gas-phase reaction Ru(CO)4(py) → Ru(CO)4 + pyridine, py: pyridine | PBE0-D3(BJ) (remark: this method missed its lab check) | enthalpy of bond dissociation at 298 K: 107.0 kJ mol⁻¹ | ΔS_rxn at 298 K and 1 bar: 160 J/(mol K)
vacancy-compensated Si-doped rocksalt AlN (Si on 12.5% and vacancies on 4.17% of all cation sites), cell and ions relaxed to zero stress, single Al₄₀Si₆N₄₈ SQS cell | r²SCAN (remark: the same calculation in r2SCAN+rVV10 missed its lab check) | ΔE relative to wurtzite: 360.7 meV per formula unit
amorphous In-Ga-Zn oxide (In:Ga:Zn = 1:1:4), Zn atom (neighbours O at 1.93, 1.96 and 1.97 Å; H at 1.80 Å; nearest metal Zn at 2.88 Å; 1.8 Å from the defect) at an O vacancy holding two H (charge +1; as two H on metals; the missing O was bonded to 1 In and 3 Zn; nearest metals Zn at 1.8 Å, Zn at 1.9 Å, Zn at 2.1 Å, In at 2.6 Å and Ga at 3.2 Å) | r²SCAN (remark: a learned potential made the glass; the isotropic part lacks core polarization; this form is never the stable one in HSE06) | ⁶⁷Zn isotropic hf coupling: 16.4 MHz | principal ⁶⁷Zn hyperfine coupling constant of smallest magnitude: 10.2 MHz | zinc-67 principal hyperfine parameter A of intermediate magnitude: 13.4 MHz | ⁶⁷Zn hyperfine coupling A_zz (largest-magnitude principal value): 25.8 MHz
surface reaction cyclo[CH(SiCl₂)CHCHCHCH]* → cyclo[CH(SiCl)CHCHCHCH]* + Cl* on a C54-TiSi₂(111) surface terminated by Si | optB88-vdW//rev-vdW-DF2 (remark: not checked against measurements) | reaction energy for separately adsorbed reactants and products: 0.17 eV
4H-silicon carbide, Co on the Si site, 4H polytype, charge 0, spin 1/2, on the hexagonal site of Si, about Cs symmetry, nucleus: Co with 4 C at 1.92 to 1.96 Å, part of the defect and with the most spin | DD-PBE0 on HSE06 geometries (remark: transition-metal guests' couplings missed their lab check; may be spin-contaminated; the orbital term is left out, and may be large) | ⁵⁹Co isotropic hyperfine parameter a: -73.4 MHz | b(⁵⁹Co) (defined by A_∥ = a + 2b): 123 MHz
amorphous InGaZnO4 of low density (5.53 g/cm³), O atom (bonded to 1 In and 2 Ga; 3.45 Å from the defect) at an O vacancy (charge +2; the missing O was bonded to 2 In, 1 Ga and 1 Zn; nearest metals Ga at 2.2 Å, In at 2.3 Å, In at 2.6 Å, Zn at 3.7 Å and Zn at 3.7 Å) | r²SCAN (remark: not checked against measurements; a learned potential made the glass; includes a lasting rearrangement of the glass; without the cell's charged background, about 0.2 eV higher per unit of positive charge; with the core hole its sign may differ) | initial-state chemical shift of the O 1s binding energy from its mean in the defect-free film: 0.07 eV | initial-state O 1s core-level binding energy shift relative to the same atom in the defect-free structure: -0.30 eV
a-Si₃N₄ with 4.3 NH₂/nm² and 4.3 NH/nm², reaction N-H* + MoCl5 → N-MoCl4* + HCl at a full inhibitor layer of benzoic acid (bound by PhCOOH + NH2* → C7H5O2* + NH3; 4.3 per nm²), less one molecule per cell,, 1.16 nm² periodic slab model | HSE06-D3(BJ)//r2SCAN+rVV10 (remark: not checked against measurements; its edge-sharing tetrahedra may be unusually reactive; its electronic state is in doubt; one patch of a glass that a learned potential made; the slab has a lower form) | surface reaction barrier starting from the adsorbed state: 1.86 eV
clean W(110) surface, reaction C2H3O2* → C2H3O* + O* at a full inhibitor layer of acetic acid (bound by AcOH → C2H3O2* + ½ H2; 7.4 per nm²), 1.48 nm² periodic slab model | optB88-vdW//r2SCAN+rVV10 (remark: r2SCAN+rVV10 missed its lab check on layers' densities and losses; the products may lie far above their lowest places) | energy change of reaction, with the products still adsorbed: 1.96 eV
CH₂CH* + O* -> C₂H₂* + OH* on Ir (111) | optB88-vdW//rev-vdW-DF2 (remark: the same calculation in rev-vdW-DF2 missed its lab check) | activation energy relative to the separately adsorbed reactants: 1.29 eV
hydroxylated monoclinic HfO2(-111), with 2.3 terminal OH and 2.3 bridging OH per nm², surface Hf atom (bonded to 6 O, and to Cl of the adsorbate; 1.7 Å below the adsorbate-free surface's top heavy atom; one of 2 alike) beside the adsorbed product of the step O-H* + HfCl4 → O-HfCl3* + HCl, coverage 0.76 per nm² | HSE06 ΔSCF on r2SCAN+rVV10 geometries (remark: its lab check passed, but had no case like this; the product may have lower forms; less sure for a transition metal in a compound) | Hf 4f7/2 relative binding energy (substrate line set to zero): 0.15 eV
product complex in the RuOF₃ + SiCl₃F abstraction channel of the gas-phase RuOF₄ + SiCl₃ reaction, doublet state | PW6B95-D3(BJ)//ωB97X-D3(BJ) (remark: not checked against measurements) | ΔH_298 with respect to the isolated reactants: -388.2 kJ mol⁻¹
clean Ru(0001) surface, MoO2Cl2 adsorbed on a full inhibitor layer of acetylacetone (enol) (bound by Hacac → C5H7O2* + ½ H2; 2.5 per nm²), 1.57 nm² periodic slab model | rev-vdW-DF2//r2SCAN+rVV10 (remark: not checked against measurements) | molecular adsorption energy (negative if bound): -0.77 eV